First-principles data

[r2SCAN] MgHf₄O₉ (C2/m, #12): bulk modulus = 179 GPa
[r²SCAN+U] TiNbO₄ (I4₁md, #109): bulk modulus = 207 GPa
[r²SCAN+rVV10] La3SnTe2 (C2/c): bulk modulus = 56 GPa
[r²SCAN+D4] BiSb (R3m, #160): bulk modulus = 36 GPa